Computed values

We ran r2SCAN+rVV10 on SnAg2SeS2 (space group Cmc2_1) and found that its magnetic moment is 0.0 μB per atom.